[WC] MnFePt [Fmm2]: magnetic moment = 0.00 Bohr magnetons per atom
[DFT-PBEsol] WMn [Pm-3m] (remark: not the ground state; doubtful): magnetic moment = 0.28 Bohr magnetons per atom
[DFT-PBEsol] Co2Pd4Ge2Si [Pm], on the lattice of Pt2Pd4Ge2Si: magnetic moment = 0.20 Bohr magnetons per atom
[DFT-PBE] La11Co4Tl4In5 [Cmmm]: magnetic moment = 0.00 Bohr magnetons per atom